Simulation summary

Calculations on cubic double perovskite strontium gallium tantalate with PET-OMat-S (machine-learned potential) yield a bulk modulus of 161 GPa.